{"compound": "model native oxide of Mo: a-MoO₃, 4.1 OH nm⁻²", "system": "MoO2Cl2 adsorbed on a full inhibitor layer of bis(dimethylamino)dimethylsilane (bound by SiMe2(NMe2)2 + H* → SiC4H12N* + C2H7N; 2.0 per nm²), 1.46 nm² supercell", "method": "r2SCAN+rVV10", "remark": "one patch of a glass that a learned potential made", "minimum Mo(molecule)–N(inhibitor) distance [Å]": 2.38, "z-position of the precursor Mo relative to the top heavy atom of the undisturbed layer [Å]": 1.0, "q_Bader of the adsorbed molecule [e]": -0.19}
{"compound": "clean (100) surface of TiN", "system": "MoCl5 adsorbed on a full inhibitor layer of pentanenitrile (bound by BuCN → C5H8N* + ½ H2; 2.8 per nm²), 1.78 nm² supercell", "method": "r2SCAN+rVV10", "minimum Mo(molecule)–N(inhibitor) distance [Å]": 2.22, "closest Cl···Ti contact, Cl of the molecule to Ti of the surface [Å]": 2.45, "z-position of the precursor Mo relative to the top heavy atom of the undisturbed layer [Å]": -1.3, "q_Bader of the adsorbed molecule [e]": -1.21}